Computed values

Q: What does SevenNet-l3i5 (machine-learned potential) give for Ru4YAs6P6 (R-3)?
A: The formation enthalpy is -0.54 eV per atom.

Task: estimate the LDA result for PtMo3S4Te4 (R3m) (remark: doubtful: it includes the strain energy of another functional's geometry).
Answer: formation enthalpy -0.57 eV per atom

Q: What does HSE06 give for GaNiFeMn (F-43m) (remark: doubtful: it includes the strain energy of another functional's geometry)?
A: The formation enthalpy is 0.05 eV per atom.

Task: estimate the HSE06 result for Ni3Cu5In4 (P-3m1) (remark: doubtful: it includes the strain energy of another functional's geometry).
Answer: formation enthalpy -0.06 eV per atom

Q: What does r2SCAN+rVV10 give for PdNbSi (P-62m)?
A: The formation enthalpy is -0.66 eV per atom.

Q: What does LDA give for MgPdF6 (R-3) (remark: doubtful: it includes the strain energy of another functional's geometry)?
A: The formation enthalpy is -2.39 eV per atom.

Task: estimate the vdW-DF-C09 result for SnCdSeTe (R3m) (remark: doubtful: it includes the strain energy of another functional's geometry).
Answer: formation enthalpy -0.18 eV per atom

Task: estimate the PET-OMat-S (machine-learned potential) result for Y4Co3Ga (Pmm2).
Answer: formation enthalpy -0.30 eV per atom

Q: What does r2SCAN give for MoTaN (R3m)?
A: The formation enthalpy is -0.56 eV per atom.

Task: estimate the MS2 result for Hf2ZrPt3Al3 (Amm2).
Answer: formation enthalpy -1.05 eV per atom

Q: What does rMS-RPBEl give for VGaO2 (R-3m) (remark: doubtful: it includes the strain energy of another functional's geometry)?
A: The formation enthalpy is -1.55 eV per atom.

Task: estimate the PET-OMat-S (machine-learned potential) result for Ni7Pt2Co2 (C2/m).
Answer: formation enthalpy -0.04 eV per atom

Task: estimate the r2SCAN result for Sn2SO3 (R-3m).
Answer: formation enthalpy -1.36 eV per atom

Q: What does LDA give for GaAl3Ni2Y2 (Cm) (remark: doubtful: it includes the strain energy of another functional's geometry)?
A: The formation enthalpy is -0.68 eV per atom.

Q: What does MS-B86bl give for RuSc6Te2 (P-62m)?
A: The formation enthalpy is -0.73 eV per atom.

Q: What does MS0 give for Li6Ba4TaNbN8 (C2) (remark: doubtful: it includes the strain energy of another functional's geometry)?
A: The formation enthalpy is -0.95 eV per atom.

Q: What does PET-MAD-S 1.6 (machine-learned potential) give for AlGa2In3P4Sb2 (Cm)?
A: The formation enthalpy is -0.30 eV per atom.

Task: estimate the PET-OMat-S (machine-learned potential) result for Ag2SnSe3 (Fdd2).
Answer: formation enthalpy -0.25 eV per atom

Task: estimate the r2SCAN result for AlZn3La2Ge4 (P-4m2).
Answer: formation enthalpy -0.47 eV per atom

Task: estimate the r2SCAN result for KMg4Bi3 (R-3m).
Answer: formation enthalpy -0.45 eV per atom

Q: What does LAK give for ScYLa2O6 (R3)?
A: The formation enthalpy is -3.80 eV per atom.

Task: estimate the PET-MAD-S 1.6 (machine-learned potential) result for PtZr2Si2 (Immm).
Answer: formation enthalpy -1.13 eV per atom

Task: estimate the HSE06 result for Bi2Sr2O2S3 (C2/m).
Answer: formation enthalpy -1.58 eV per atom

Task: estimate the r2SCAN result for Al6Co5Fe (Cmmm).
Answer: formation enthalpy -0.49 eV per atom

Q: What does LDA give for In2ScCu3O6 (C2/m) (remark: doubtful: it includes the strain energy of another functional's geometry)?
A: The formation enthalpy is -1.75 eV per atom.

Q: What does PET-MAD-S 1.6 (machine-learned potential) give for LaBaSi2 (Cmcm)?
A: The formation enthalpy is -0.68 eV per atom.

Q: What does MACE-MPA-0 (machine-learned potential) give for InCuGd (P-62m)?
A: The formation enthalpy is -0.41 eV per atom.

Q: What does r2SCAN+D3(BJ) give for an ultrathin sheet of GaIn7Se8 (Cm) (1 layer)?
A: The formation enthalpy is -0.60 eV per atom.

Q: What does PBEsol+D3(BJ) give for Sr3BaGe2As4 (P21)?
A: The formation enthalpy is -0.91 eV per atom.

Q: What does PET-OMat-S (machine-learned potential) give for AuPdCo2La4C2 (I4/mmm)?
A: The formation enthalpy is -0.47 eV per atom.

Q: What does PBEsol give for Zn2Ag3CuSi2Te8 (C2)?
A: The formation enthalpy is -0.11 eV per atom.

Q: What does rev-vdW-DF2 give for PdPt2Se6 (P-31m)?
A: The formation enthalpy is -0.35 eV per atom.